Computed values

RPBE on r²SCAN geometries run on Mo (Im-3m), Mo-site Re at the energy barrier top for 1/2[11-1] shear on (112) (remark: not checked against measurements) finished: ΔE_seg (site adjacent to the fault plane, nearest position, negative = segregation favored) = -0.182 eV
r²SCAN (VASP) run on GaSb (F-43m), Sn_Sb at the (110) APB, defect charge of -1 (remark: not checked against measurements) finished: ΔE_seg (site adjacent to the fault plane, nearest position, negative = segregation favored) = -0.219 eV